Simulation summary

With HSE06 hybrid DFT, we obtain for an O vacancy holding two H in amorphous InGaZnO4 (cooled at 270 K/ps) (8 sampled sites that can trap electrons, Fermi level at the conduction band minimum) (remark: a learned potential made the glass; not checked against measurements) a fraction of sites for which q = +2 is the stable charge state of 100 %.